First-principles data

[PBEsol] RbNa2Bi in Fm-3m, (110) slab, 8.5 Å thick layer: γ_surf = 0.35 J/m^2
[MS-PBEl] RuIr in I41/amd, (110) slab, 8.1 Å thick layer (remark: doubtful: it includes the strain energy of another functional's geometry): γ_surf = 3.31 J/m^2
[HSE06] Ag5Cu4 in Fmm2, (010) slab, 17.6 Å thick layer (remark: doubtful: it includes the strain energy of another functional's geometry): γ_surf = 0.90 J/m^2
[PET-OMat-S (machine-learned potential)] Hf5MnRh4 in P4/mmm, (101) slab, 9.4 Å thick layer: γ_surf = 2.11 J/m^2